First-principles data

crystal & case & theory & remark & EA [eV] \\
\hline
Zr2P2ClBr & sheet, +2% biaxial strain in its plane & r²SCAN & doubtful & 3.93 \\
GaSbSeTe$_{2}$ & 2D slab & HSE06 & - & 4.17 \\
GeSb$_{2}$Te$_{4}$ & 2D slab, in-plane uniaxial ε = -0.5%, ⊥ shortest lattice translation & PBEsol & doubtful & 4.15 \\
SnPtSe$_{4}$ & 2D slab, in-plane uniaxial ε = -1.2%, ⊥ shortest lattice translation & PBE0@PBE & - & 4.22 \\
PbI$_{2}$ & 2D slab & r²SCAN & - & 3.77 \\
ordered WS$_{1.5}$Se$_{0.5}$ & 2D slab, uniaxial strain of +1.5% parallel to the shortest primitive vector & LDA & doubtful & 3.85 \\
ZrS$_{2}$ & 2D slab, in-plane ε$_{xx}$ = ε$_{yy}$ = +1.5% & WC & - & 6.08 \\
GeSSe & 2D slab, in-plane ε$_{xx}$ = ε$_{yy}$ = -1.5% & HSE06 & doubtful: the k-mesh, or the interpolation on it, may be too coarse & 5.46 \\
SnAsSe$_{3}$ & 2D slab, in-plane uniaxial ε = +1.2%, ⊥ shortest lattice translation & LDA & - & 4.68 \\
Bi$_{2}$Se$_{2}$Te & 2D slab, in-plane ε$_{xx}$ = ε$_{yy}$ = +0.75% & PBE+D3(BJ) & - & 4.85 \\
In$_{2}$SbF & 2D slab & vdW-DF-C09 & doubtful & 3.18 \\
Hf$_{3}$S$_{5}$Te & 2D slab, in-plane ε$_{xx}$ = ε$_{yy}$ = +1.5% & PBEsol & - & 4.93 \\
CrOCl & 2D slab, in-plane ε$_{xx}$ = ε$_{yy}$ = +2.4% & HSE06 & - & 4.45 \\
PtSn$_{2}$S$_{6}$ & 2D slab & HSE06 & - & 4.61 \\
HfZrSnSe$_{6}$ & 2D slab & HSEsol & - & 5.61 \\
HfZrSn$_{2}$Se$_{8}$ & 2D slab, fixed HfZrSn$_{2}$S$_{8}$ cell & r²SCAN & - & 5.07 \\